Ba2ZnOsO6 in Fm-3m; r2SCAN; Ba 5d partial density of states at the Fermi level per eV per Ba atom 0.094; Zn 3d partial density of states at the Fermi level per eV per Zn atom 0.012; Os 5d partial density of states at the Fermi level per eV per Os atom 2.36; O 2p partial density of states at the Fermi level per eV per O atom 0.45